First-principles data

oxygen vacancy near the Al$_{2}$O$_{3}$/Al$_{0.25}$Ga$_{0.75}$N(0001) interface (N-face (000$\bar{1}$) Al$_{0.25}$Ga$_{0.75}$N/a-Al$_{2}$O$_{3}$ interface 2, site 3.9 Å into the Al$_{2}$O$_{3}$, bonded to 4 Al) was studied in HSE06 (remark: one site in one model), where its net spin moment (charge state 0) equals 0.00 μB and its shortest distance across the vacancy, Al-Al (charge state 0) equals 2.80 Å.
Within HSE06, amorphous SnO2 (remark: a learned potential made the glass; not checked against measurements) is found to have a mean electron effective mass of 0.244 m_e.
$\mathrm{Gd_{In}}$ in monoclinic InAl$_{7}$N$_{8}$ [Cm, #8] (alloy with an ordered atomic arrangement) was studied in r2SCAN, where its unpaired electrons outside 4f shells (charge +1) equals 1 and its unpaired electrons outside 4f shells (charge 0) equals 0.0.
An In atom (bonded to 5 O; 3.93 Å from the defect) at an O vacancy (charge +2; the missing O was bonded to 3 Ga and 1 Zn; nearest metals Ga at 2.1 Å, Zn at 2.3 Å, Ga at 2.4 Å, Ga at 2.4 Å and Ga at 3.1 Å) in amorphous InGaZnO4 of low density (5.53 g/cm³) was studied in r2SCAN (remark: not checked against measurements; a learned potential made the glass; without the cell's charged background, about 0.2 eV higher per unit of positive charge; with the core hole its sign may differ), where its initial-state In 1s binding-energy shift (relative to its element's mean in the defect-free film) equals -0.03 eV and its initial-state In 1s binding-energy shift (relative to the same atom without the defect) equals 0.36 eV.